DFT results

[rev-vdW-DF2] BI3 adsorbed on Mo(110) precovered with 23.2 B per nm², 1.12 nm² cell (remark: an adsorbed state may be short-lived): shortest adsorbate-to-substrate I–B bond distance = 2.32 Å, shortest bond between an B atom of the adsorbate and an B atom of the surface = 1.72 Å, maximum I–B bond distance in the adsorbate = 2.56 Å
[r2SCAN+rVV10] SiH(NMe2)3 adsorbed on dried amorphous SiO2, with strained, exposed Si and 1.4 free OH per nm², adsorbed without dissociation, 0.69/nm² (remark: one small patch, and a learned potential made the glass; the surface is metastable, as it has a lower form; at best metastable, as a reacted form is lower in r2SCAN+rVV10): net QTAIM charge of the adsorbate = 0.10 e, adsorption-induced change in vacuum level, ΔE_vac = -1.28 eV
[r2SCAN+rVV10] perovskite BaTiO3, (111) film at -2% biaxial strain, space group R3m, pseudocubic axes a ≤ b ≤ c (remark: not checked against measurements; the cell is polar, so this may be a frozen ferroelectric's response): ionic polarization calculated from formal charges = 19.6 μC/cm²
[ωB97M-V//ωB97X-D3(BJ)] gas-phase ion-pair formation e⁻ + GeMe3(NC4H8) → GeMe3⁻ + NC4H8⁺ (rearranged) + e⁻, ligand: pyrrolidino (remark: not checked against measurements): thermochemical threshold at 0 K = 7.19 eV